We ran DFT (r2SCAN) on Sr2LuFeO6 [Fm-3m, #225] (-1% biaxial strain in the (001) plane) (remark: not the ground state) and found that its highest spin moment of any atom is 2.550 Bohr magnetons, its strain energy is 3.118 meV atom⁻¹ and its average of the two in-plane principal stresses (tension taken as positive) is -3.667 GPa. When TiAl3N4 [Pm-3m, #221] (on the lattice of Al3InN4) is calculated with WC, the total magnetic moment per atom is 0.01 μB per atom.